Calculated properties

HSE06 with spin–orbit coupling predicts that n-type carriers in ScLu3O6 (No. 148) has a Seebeck coefficient at 600 K (doping 1e+18 per cm³) of -481 μV/K, a Seebeck coefficient at 600 K (doping 1e+19 per cm³) of -286 μV/K and a Seebeck coefficient at 600 K (doping 1e+20 per cm³) of -116 μV/K.